DFT results

r2SCAN on HSE06 geometries gives Mo on the Ti site in rutile titanium dioxide (space group P42/mnm, #136) (charge 0, spin 1, about C2h symmetry, nucleus: Mo with 6 O at 1.97 to 2.05 Å, part of the defect and with the most spin) (remark: not checked against measurements) a ⁹⁵Mo nuclear quadrupole coupling constant of 3.42 MHz.